First-principles data

Compound	Space group	System	Theory	Remark	Result
Ni$_3$Al$_8$	C2/m	$\mathrm{Cu_{Ni}}$ (next to 12 Al), 1 in 9	OFR2	doubtful: it includes the strain energy of another functional's geometry	substitution energy 0.80 eV
Pb2CdSeTe2	P-3m1	neutral Te vacancy, 24-atom cell	r2SCAN	-	theoretical largest gap near E$_F$ 0.466 eV; theoretical HOMO-LUMO gap 0.168 eV
ordered Ga$_{0.5}$Al$_{0.5}$As$_{0.5}$Sb$_{0.5}$(11-20) surface	R3m	6.3 Å film	HSE03	-	theoretical E$_g$^dir 0.656 eV
beta-Ti3Au	Pm-3n	Ca substituting for Ti, 1 in 24	MS1	-	mean density of states in a window of roughly ±0.4 eV centred on E$_F$ 1.093 states/eV per atom
Cu$_8$In(100) surface	I4/mmm	15.5 Å film	PBEsol	doubtful	mean density of states in a window of roughly ±0.2 eV centred on E$_F$ 0.354 states/eV per atom
CaCo$_2$Sn$_2$(101) surface	I4/mmm	3.9 Å film	PBEsol	-	surface energy γ 1.15 J m⁻²
Tl2Pd3Se4	Fmmm	(110) surface, 10.8 Å film	HSEsol	-	ionization energy 5.38 eV
Mg$_5$Sc$_6$Al	Cmmm	$\mathrm{V_{Sc}}^{0}$ (next to 2 Al, 6 Mg and 6 Sc), 36-atom cell	r2SCAN	-	mean density of states in a window of roughly ±0.4 eV centred on E$_F$ 0.916 states/eV per atom
TiRh$_2$Sn	I4/mmm	-	r2SCAN+SOC	-	mean density of states in a window of roughly ±0.2 eV centred on E$_F$ 0.500 states/eV per atom; average v$_F$ 2.473 10⁵ m/s
Ag$_2$V$_3$S$_6$Te	P-62m	$\mathrm{Zn_{Ag}}$, 1 in 6	r2SCAN+SOC	doubtful: it includes the strain energy of another functional's geometry	substitution energy -0.21 eV
Ag$_3$Al$_5$	P2/m	-	optB88-vdW	-	mean density of states in a window of roughly ±0.4 eV centred on E$_F$ 0.306 states/eV per atom
Cu4Zn3	I4/mmm	Ga substituting for Zn (next to 6 Cu and 8 Zn), 1 in 15	SG4	-	mean density of states in a window of roughly ±0.4 eV centred on E$_F$ 0.257 states/eV per atom
Rh$_3$Cu	C2/m	$\mathrm{O_{i}}^{0}$, 32-atom cell	r2SCAN	-	mean density of states in a window of roughly ±0.4 eV centred on E$_F$ 1.239 states/eV per atom
AlNbO$_4$	C2/c	$\mathrm{Nb_{Al}}^{0}$, 24-atom cell	HSE06	doubtful: the result may have an error that comes from the set-up or the analysis	max. atomic spin moment m$_s$ 0.427 μ_B
ordered VSnS$_{1.5}$Se$_{2.5}$	-	$\mathrm{v_{S}}^{0}$ (site 2 of 3) in a sheet, 36-atom cell, from the pure elements	r2SCAN	-	E$_{form}$ -0.56 eV
Na$_2$CaP$_2$O$_7$	P-1	$\mathrm{V_{P}}^{0}$ (site 1 of 2), 48-atom cell, from the pure elements	r2SCAN	doubtful: it includes the strain energy of another functional's geometry	E$_{form}$ 15.59 eV
TiWN2	P3m1	neutral Ti vacancy (site 2 of 2), 32-atom cell, from the pure elements	r2SCAN	-	E$_{form}$ 2.81 eV
Al4P3As	Pmm2	neutral Al vacancy (next to 4 P), 32-atom cell	r2SCAN+D4	-	total spin moment m$_s$ of the cell 3 μ_B; max. atomic spin moment m$_s$ 0.392 μ_B
Sr$_6$SeTe$_5$(010) surface	C2/m	6.9 Å film	GW (G0W0 from PBEsol)	-	theoretical E$_g$ 2.51 eV
FeCo$_4$Pt$_6$Cu	Pmm2	-	PBEsol	-	mean density of states in a window of roughly ±0.4 eV centred on E$_F$ 1.057 states/eV per atom; spin polarization P close to the Fermi level -49.62 %; max. atomic spin moment m$_s$ 2.941 μ_B
Zr$_2$Sn(100) surface	P4/nmm	10.2 Å film	PBEsol	-	surface energy γ 1.90 J m⁻²
HfTa$_2$VC$_3$	R3m	-	r2SCAN+SOC	-	mean density of states in a window of roughly ±0.4 eV centred on E$_F$ 0.543 states/eV per atom
BeHg$_4$Te$_5$	-	(010)-cut slab, about 9 Å thick (on the ordered crystal's own axes), with Se for the outermost Te	HSE12	-	theoretical E$_g$ 1.62 eV
Hf5MoRu4	P4/mmm	(101) surface, 12.6 Å film	HSE06	doubtful: it includes the strain energy of another functional's geometry	surface energy γ 2.92 J m⁻²
Mn$_3$Co$_2$	-	(001)-cut slab, about 9 Å thick ({11-21} on the underlying hexagonal axes), with Ni for the outermost Co	PBEsol	doubtful	mean density of states in a window of roughly ±0.2 eV centred on E$_F$ 1.280 states/eV per atom; spin polarization P close to the Fermi level -4.99 %; max. atomic spin moment m$_s$ 3.328 μ_B
Y$_3$RhGa$_3$Sn$_2$(10-10) surface	P-62m	6.2 Å film	r2SCAN	-	work function 3.65 eV
CoPt$_2$(001) surface	I4$_1$/amd	11.4 Å film	r2SCAN	-	⟨d$_{NN}$⟩ 2.677 Å; geometric slab thickness excluding atomic radii 9.656 Å; closest atom–atom distance 2.627 Å
Y$_3$Au$_7$Ga$_4$	P-1	$\mathrm{V_{Y}}^{0}$ (site 2 of 2), 28-atom cell	r2SCAN	-	mean density of states in a window of roughly ±0.4 eV centred on E$_F$ 0.436 states/eV per atom
NbCoGe	F-43m	neutral Nb vacancy, 48-atom cell	r2SCAN	-	total spin moment m$_s$ of the cell 1 μ_B; max. atomic spin moment m$_s$ 0.447 μ_B
ScIr$_2$Ga$_4$(0001) surface	R-3m	6.9 Å film	TASK	-	mean density of states in a window of roughly ±0.2 eV centred on E$_F$ 0.518 states/eV per atom
Zn$_3$PbSe$_4$	Pm-3m	-	r2SCAN+SOC	doubtful: the cell and its end members may not have kept one structure	energy of mixing ΔE$_{mix}$ (reference states: PbSe and ZnSe, both in space group Fm-3m) 137.1 meV/atom
UWC$_2$(001) surface	Pnma	11.0 Å film	SG4	-	work function 4.69 eV